First-principles data

crystal & space group & system & functional & remark & result \\
\hline
alpha-Al2O3 & - & Pt at an interstitial site, charge +1, spin 1/2, about C1 symmetry, nucleus: Pt with 5 O at 2.02 to 2.31 Å and 1 Al at 2.19 Å, part of the defect and with the most spin & r²SCAN on HSE06 geometries & transition-metal guests' couplings missed their lab check; much of the isotropic part may be the PAW potential's error; the orbital term is left out, and may be large; in a test radical the isotropic part was over 25% off the all-electron value & isotropic ¹⁹⁵Pt hyperfine coupling a -2185 MHz \\
TaCl5(a) → TaCl4(a) + Cl(a) on Si-terminated TaSi2(10-12) predosed to a coverage of 17.7 Ta atoms/nm² & - & simulation cell of 1.53 nm² in the surface plane & harmonic transition-state theory on rev-vdW-DF2 & this method missed its lab check on clean surfaces' barriers; the surface itself rearranges; an adsorbed state may be short-lived; it may split as it lands; the layer has a lower arrangement that the search missed; may be too fast, as any rise to the separated fragments isn't counted & log10 of the forward rate constant in s⁻¹ (200 °C) 9.9; log10 of the forward rate constant in s⁻¹ (300 °C) 10.3; log10 of the forward rate constant in s⁻¹ (400 °C) 10.7 \\
Ta2AlC & P6_3/mmc, No. 194 & Ag-on-C substitution & r²SCAN & not checked against measurements & solution energy (against bulk Ag and diamond) 8.92 eV \\
CuAu-I ordered InGaAs2 & P-4m2 & Pt on Ga's site, an ordered alloy, in its lowest form at each charge & DD-r²SCAN & not checked against measurements & relaxation volume (charge 0) -2.6 Å³; slope of the formation energy with tensile biaxial strain in the (001) plane (charge 0) -85 meV/%; slope of the formation energy with tensile strain under uniaxial stress along [100] of the tetragonal cell (charge 0, minimum over orientations) -76 meV/%; slope of the formation energy with tensile strain under uniaxial stress along [100] of the tetragonal cell (charge 0, maximum over orientations) -8 meV/% \\